First-principles data

According to DFT (PBEsol), Li₄CuNBr₂ (space group #71) has a formation energy from the elements of -0.99 eV per atom.

At the r2SCAN+rVV10 level, FeLa2TiO6 (space group P21/c) (remark: doubtful: it includes the strain energy of another functional's geometry) shows a formation energy from the elements of -3.29 eV per atom.

According to DFT-LDA, Mo₂CSi (space group #44) has a formation energy from the elements of 0.00 eV per atom.

At the DFT (PBEsol) level, PtRhIn2 (space group P4/mmm) shows a formation energy from the elements of -0.41 eV per atom.

According to DFT (PBEsol), Ti8PbGe3 (space group Imm2) has a formation energy from the elements of -0.48 eV per atom.

At the DFT-LDA level, HfTi₂GeO₈ (space group #65) shows a formation energy from the elements of -3.11 eV per atom.

According to DFT (r2SCAN), Y₃PdIn₂ (space group #164) has a formation energy from the elements of -0.67 eV per atom.

According to vdW-DF-cx, Pb₅SSe₃Te (space group #107) has a formation energy from the elements of -0.59 eV per atom.

According to vdW-DF-cx, K₃BiF₆ (space group #146) has a formation energy from the elements of -2.93 eV per atom.

At the hybrid DFT (HSE06) level, Cd5ZnSSe5 (space group R3) shows a formation energy from the elements of -0.79 eV per atom.

At the hybrid DFT (HSE06) level, Pb₆HgSe₇ (space group #139) shows a formation energy from the elements of -0.52 eV per atom.

At the r2SCAN+rVV10 level, Sn₃S₂Se₄ (space group #156) shows a formation energy from the elements of -0.48 eV per atom.